With DFT (r2SCAN), we obtain for an O atom (bonded to 1 In and 2 Ga; 3.14 Å from the defect) at an O vacancy (charge 0; the missing O was bonded to 2 In and 1 Ga; nearest metals In at 1.4 Å, Ga at 1.7 Å, In at 2.2 Å, Ga at 3.7 Å and Ga at 3.7 Å) in InGaZnO4 (amorphous) (remark: not checked against measurements; a learned potential made the glass; with the core hole its sign may differ) an initial-state ΔBE(O 1s) vs. the O mean in the defect-free film of 0.04 eV and an initial-state O 1s core-level binding energy shift relative to the same atom in the defect-free structure of 0.04 eV.